{"compound": "elementary step HCHO* → HCO* + H* on CO-covered Ir(111) with 7.8 preadsorbed CO per nm²", "system": "1.03 nm² cell", "method": "rev-vdW-DF2", "remark": "this method missed its lab check on clean surfaces' barriers; the layer rearranges into a higher form than its reference, and a lower one may exist; the saddle is mainly another motion than the bond's breaking", "energy barrier for the surface reaction from the adsorbed initial state [eV]": 0.17, "activation energy of the reverse reaction from the separately adsorbed products [eV]": 0.73}
{"compound": "Ni₂Al₃(101̄1) surface reaction AlH₃(N(CH₃)₃) → AlH₃ + N(CH₃)₃ (Al termination, all species adsorbed)", "method": "rev-vdW-DF2", "remark": "this method missed its lab check; the barrier may be too low, as DFT didn't follow the whole path", "energy barrier for the surface reaction from the adsorbed initial state [eV]": 1.03, "saddle-point energy with respect to the gaseous reactant [eV]": -1.05}
{"compound": "reaction Al(C2H5)2(Cp)* → Al(C2H5)(Cp)* + C₂H₅* on Al/Ni-terminated NiAl(110)", "method": "optB88-vdW//rev-vdW-DF2", "remark": "the same calculation in rev-vdW-DF2 missed its lab check; an adsorbate's ring lies on the surface, and has nearly left its metal", "energy barrier for the surface reaction from the adsorbed initial state [eV]": 0.12}
{"compound": "breakup of surface-bound HCOOH into adsorbed HCO and OH fragments on the (0001) face of ruthenium already carrying 2.9 PF₃ per square nanometer", "system": "1.02 nm² cell", "method": "rev-vdW-DF2", "remark": "this method missed its lab check on clean surfaces' barriers", "energy barrier for the surface reaction from the adsorbed initial state [eV]": 0.40, "activation energy of the reverse reaction from the separately adsorbed products [eV]": 0.80, "coverage-induced shift of the transition-state energy from its clean-surface value, both relative to the gas phase [eV]": 0.03}
{"compound": "elementary step CH₃CH(CH₃)OH* → CH₃CH(CH₃)O* + H* on (CH₃)₃CN-covered Mo(110) with 2.9 preadsorbed (CH₃)₃CN per nm²", "system": "1.75 nm² cell", "method": "r2SCAN+rVV10//rev-vdW-DF2", "remark": "the same calculation in rev-vdW-DF2 missed its lab check on clean surfaces' barriers", "energy barrier for the surface reaction from the adsorbed initial state [eV]": 0.16}
{"compound": "CH₂CCHC(CH₂)O(a) → CH₂C(O)CHCCH(a) + H(a) on RuAl(110)-Al/Ru", "method": "r2SCAN+rVV10//rev-vdW-DF2", "remark": "the same calculation in rev-vdW-DF2 missed its lab check; the slab's lower magnetic state isn't used", "energy barrier for the surface reaction from the adsorbed initial state [eV]": 0.19}
{"compound": "breakup of surface-bound Rh(CH₂CHCH₂)(CO)₂ into adsorbed Rh(CO)₂ and CH₂CHCH₂ fragments on the (111) face of rhodium already carrying 6.0 NH per square nanometer", "system": "1.01 nm² cell", "method": "RPBE//rev-vdW-DF2", "remark": "the layer rearranges into a higher form than its reference, and a lower one may exist; the barrier may be too high, as the path starts above the reactants' lowest state; DFT didn't follow the whole path", "energy barrier for the surface reaction from the adsorbed initial state [eV]": 1.73}
{"compound": "reaction Si₃H₈* → SiH₃SiH₂SiH₂* + H* on Si-terminated tetragonal MoSi₂(112) precovered with 4.0 PF₃ per nm²", "system": "1.24 nm² cell", "method": "optB88-vdW//rev-vdW-DF2", "remark": "the same calculation in rev-vdW-DF2 missed its lab check on clean surfaces' barriers; the surface itself rearranges; the layer rearranges into a lower form than its reference; an adsorbed state may be short-lived; the layer has a lower arrangement that the search missed; counts from the reactant's rearranged layer; the top may be too high, as its layer is in a higher form than the reactant's; the search may have missed a lower arrangement of the layer", "energy barrier for the surface reaction from the adsorbed initial state [eV]": 0.48}
{"compound": "the reaction SiH3CH3* → SiH2CH3* + H* on Si-terminated CoSi2(111) precovered with 4.0 (Cp) per nm²", "system": "1.49 nm² cell", "method": "rev-vdW-DF2", "remark": "this method missed its lab check on clean surfaces' barriers; the layer has a lower arrangement that the search missed; the barrier may be too high, as the path starts above the reactants' lowest state; the saddle is mainly another motion than the bond's breaking", "energy barrier for the surface reaction from the adsorbed initial state [eV]": 1.27, "saddle-point energy with respect to the gaseous reactant [eV]": 0.92}
{"compound": "the reaction cyclo[CH2CHCHCHCHCHCHCH]* → cyclo[CHCHCHCHCHCHCHCH]* + H* on Al/Cu-terminated η2-CuAl(001) (axes b < c < a)", "method": "RPBE//rev-vdW-DF2", "energy barrier for the surface reaction from the adsorbed initial state [eV]": 0.84}
{"compound": "H₂* → 2 H* on Si-terminated WSi₂(112) (tetragonal phase) at 8.0 Cl nm⁻² precoverage", "system": "1.24 nm² cell", "method": "optB88-vdW//rev-vdW-DF2", "remark": "the same calculation in rev-vdW-DF2 missed its lab check on clean surfaces' barriers; the surface itself rearranges; the layer has a lower arrangement that the search missed; may include a further rebuilding of the surface; the saddle is mainly another motion than the bond's breaking", "energy barrier for the surface reaction from the adsorbed initial state [eV]": 0.71}
{"compound": "the reaction Si3H8* → SiH3SiHSiH3* + H* on Si-terminated TaSi2(10-12) precovered with 15.7 F per nm²", "system": "1.53 nm² cell", "method": "optB88-vdW//rev-vdW-DF2", "remark": "the same calculation in rev-vdW-DF2 missed its lab check on clean surfaces' barriers; the surface itself rearranges; the layer rearranges into a lower form than its reference; an adsorbed state may be short-lived; it may split as it lands; the layer has a lower arrangement that the search missed; counts from the reactant's rearranged layer; the top may be too high, as its layer is in a higher form than the reactant's; the search may have missed a lower arrangement of the layer; may include a further rebuilding of the surface", "energy barrier for the surface reaction from the adsorbed initial state [eV]": 1.36}
{"compound": "Mo(NH₃)(CO)₄* → Mo(NH₂)(CO)₄* + H* on the Mo/N-terminated β-Mo₂N(001) surface", "method": "RPBE//rev-vdW-DF2", "energy barrier for the surface reaction from the adsorbed initial state [eV]": 1.12}
{"compound": "N₂* dissociation into 2 N* on the Si/Ti-terminated Ti₅Si₃(0001) surface", "method": "RPBE//rev-vdW-DF2", "remark": "the program warned about an electronic state", "energy barrier for the surface reaction from the adsorbed initial state [eV]": 0.73, "saddle-point energy with respect to the gaseous reactant [eV]": -0.76}
{"compound": "surface step COOH* → CO* + OH* on aluminum/copper-terminated θ-CuAl₂(101)", "method": "r2SCAN+rVV10//rev-vdW-DF2", "remark": "the same calculation in rev-vdW-DF2 missed its lab check; the saddle is mainly another motion than the bond's breaking", "energy barrier for the surface reaction from the adsorbed initial state [eV]": 0.84}
{"compound": "surface step SiHI₃* → SiHI₂* + I* on the Ni termination of δ-Ni₂Si(100) (cell axes b < a < c) covered beforehand with 2.9 PF₃ per nm²", "system": "1.05 nm² cell", "method": "rev-vdW-DF2", "remark": "this method missed its lab check on clean surfaces' barriers; the layer rearranges into a higher form than its reference, and a lower one may exist; an adsorbate has partly split; an adsorbed state may be short-lived", "energy barrier for the surface reaction from the adsorbed initial state [eV]": 0.28}
{"compound": "cleavage of SiCl₂F₂* into SiCl₂F* and F* on CsCl-structured RuSi(110) with Ru/Si termination and 12.3 preadsorbed F per nm²", "system": "0.97 nm² cell", "method": "rev-vdW-DF2", "remark": "this method missed its lab check on clean surfaces' barriers; the surface itself rearranges; the layer rearranges into a lower form than its reference; the layer has a lower arrangement that the search missed; counts from the reactant's rearranged layer; may include a further rebuilding of the surface; only an estimate, as no saddle converged", "energy barrier for the surface reaction from the adsorbed initial state [eV]": 2.25}
{"compound": "reaction SiH₃CH₃* → SiH₂CH₃* + H* on Si-terminated PtSi(011) (axes b < a < c) precovered with 5.1 F per nm²", "system": "1.58 nm² cell", "method": "rev-vdW-DF2", "remark": "this method missed its lab check on clean surfaces' barriers; it may split as it lands", "energy barrier for the surface reaction from the adsorbed initial state [eV]": 0.37}
{"compound": "surface reaction CH₃CH(CH₂)CH₃(a) → CH₃C(CH₂)CH₃(a) + H(a) on the Al termination of Al₃Ta(110) in the presence of 17.2 preadsorbed Al atoms per nm²", "system": "1.4 nm² cell", "method": "rev-vdW-DF2", "remark": "this method missed its lab check on clean surfaces' barriers; the surface itself rearranges", "energy barrier for the surface reaction from the adsorbed initial state [eV]": 1.06}
{"compound": "TiSi₂(111) surface reaction SiH₃CH₃* → SiH₂CH₃* + H* (C54 structure, Si-terminated slab, 8.8 at./nm² of preadsorbed Br)", "system": "1.36 nm² cell", "method": "optB88-vdW//rev-vdW-DF2", "remark": "the same calculation in rev-vdW-DF2 missed its lab check on clean surfaces' barriers; the surface itself rearranges; an adsorbed state may be short-lived; the layer has a lower arrangement that the search missed; the search may have missed a lower arrangement of the layer; may include a further rebuilding of the surface; the layer is metastable", "energy barrier for the surface reaction from the adsorbed initial state [eV]": 1.07}
{"compound": "decomposition of Al(CH₃)₂Cl* to Al(CH₃)₂* + Cl* over Al/Co-terminated CoAl(110) in the presence of coadsorbed PF₃ (3.3 nm⁻²)", "system": "0.91 nm² cell", "method": "rev-vdW-DF2", "remark": "this method missed its lab check on clean surfaces' barriers; an adsorbate has partly split; the saddle is mainly another motion than the bond's breaking", "energy barrier for the surface reaction from the adsorbed initial state [eV]": 0.13}
{"compound": "CH₂C(CH)CH₂* dissociation into CH₂CCH* and CH₂* on the Hf/N-terminated HfN(100) surface", "method": "optB88-vdW//rev-vdW-DF2", "remark": "the same calculation in rev-vdW-DF2 missed its lab check", "energy barrier for the surface reaction from the adsorbed initial state [eV]": 1.65}
{"compound": "the reaction ZrF4* → ZrF3* + F* on Al-terminated D023-ZrAl3(110)", "method": "rev-vdW-DF2", "remark": "this method missed its lab check", "energy barrier for the surface reaction from the adsorbed initial state [eV]": 1.06, "saddle-point energy with respect to the gaseous reactant [eV]": -1.12}
{"compound": "reaction Rh(CH2CHCH2)(CO)2* → Rh(CH2CHCH2)(CO)* + CO* on Si-terminated MnP-type RhSi(011) (axes b < a < c) precovered with 7.6 I per nm²", "system": "1.58 nm² cell", "method": "r2SCAN+rVV10//rev-vdW-DF2", "remark": "the same calculation in rev-vdW-DF2 missed its lab check on clean surfaces' barriers; an adsorbed state may be short-lived", "energy barrier for the surface reaction from the adsorbed initial state [eV]": 1.19}